Simulation summary

Q: What does DSH give for ordered CsK₀.₅Rb₀.₅AuP [No. 6]?
A: The computed band gap is 1.92 eV.

Q: What does HSE06+BSE give for BaSrH₃I [No. 12]?
A: The refractive index at 589 nm with excitons is 2.334.

Q: What does PET-OMat-S (machine-learned potential) give for the lanthanum palladium antimonide LaPdSb [No. 216] (remark: without LO-TO splitting)?
A: The highest zone-center phonon frequency is 139 cm-1.

Q: What does BEEF-vdW give for In3AlAs2Sb2 [Cmm2] (+1% uniaxial strain along [010], other dimensions held)?
A: The energy relative to the unstrained cell is 0.770 meV/atom and the uniaxial stress, positive in tension is 0.771 GPa.

Task: estimate the r2SCAN result for the gold nickel oxide AuNiO₂ [No. 166].
Answer: lowest optical phonon at the zone centre (negative if imaginary) 127.5 cm⁻¹

Q: What does AM05 give for intermetallic Zr₄PdAg [No. 65]?
A: The density of states within about 0.2 eV of the Fermi level is 0.554 states/eV per atom.

Q: What does r2SCAN give for intermetallic CaCu₄In [No. 216]?
A: The lowest optical phonon at the zone centre (negative if imaginary) is 104.9 cm⁻¹.

Task: estimate the SevenNet-l3i5 (machine-learned potential) result for BaPbF4 [P4/mmm].
Answer: formation energy -3.17 eV/atom